Computed values

GaAs, vacancy-H pair ($\mathrm{V_{Ga}}$–$\mathrm{H_{i}}$), charge q = 0, electron spin 1, symmetry ≈ Cs
functional: DD-PBE0 on HSE06 geometries
remark: the ground state is unsure
combined contribution of all arsenic atoms to the net spin magnetisation: 1.66 electrons
combined contribution of all gallium atoms to the net spin magnetisation: 0.30 electrons
combined contribution of all hydrogen atoms to the net spin magnetisation: 0.03 electrons